First-principles data

According to r²SCAN, S substituting for Si at the Σ9 (221)[1-10] symmetric tilt grain boundary in fluorite CoSi2 (0.79 at/nm² of solute) has a nearest-neighbour S–Co spacing (minimum) of 2.13 Å, a nearest-neighbour S–Si spacing (minimum) of 2.23 Å, a net Bader charge of the S solute atom of -0.91 e and a GB expansion along the plane normal, referenced to the clean GB of 0.00 Å.